Calculated properties

A complex of interstitial hydrogen and a boron antisite on the nitrogen site in hexagonal BN (at the measured lattice, charge 0, spin 1/2, about Cs symmetry, nucleus: B with 1 H at 1.24 Å and 3 B at 1.59 to 1.69 Å, part of the defect and with the most spin) was studied in hybrid DFT (HSE06) (remark: in a test radical the isotropic part was over 25% off the all-electron value), where its principal ¹¹B hyperfine coupling constant of smallest magnitude equals 4.38 MHz, its middle ¹¹B hyperfine tensor eigenvalue (ordered by magnitude) equals 4.63 MHz, its largest-magnitude principal value of A(¹¹B) equals 102 MHz and its core contribution to A_iso(¹¹B) equals -40.8 MHz.